Computed values

| crystal | system | method | remark | result |
|---|---|---|---|---|
| SiO2(101) (α-cristobalite, 4.9 single silanols/nm²) | band of the antisymmetric C-H stretch of CH3 bonded to N (2 modes per cell) at the reacting site after the step O-HfCl3* + Me2NNH2 → O-HfCl2(NHNMe2)* + HCl (earlier: HfCl4 binds at O-H and loses Cl as HCl), cell area 1.6 nm² | r²SCAN+rVV10 | not checked against measurements; the product may have lower forms | infrared intensity (per cell, field normal to the surface) 2.6 km/mol |
| ferroelectric orthorhombic HfO2 | silicon-magnesium pair (Si_Hf–Mg_Hf), charge -1, spin 1/2, about C1 symmetry, nucleus: O with 1 Si at 1.89 Å and 2 Hf at 2.09 to 2.21 Å, 2.19 Å from the atom with the most spin | r²SCAN on HSE06 geometries | this charge is never the stable one; the electron may be partly the host's own | quadrupole coupling eQVzz/h of ¹⁷O -3.18 MHz; net spin on the atom (in its Voronoi cell) 0.261 electrons |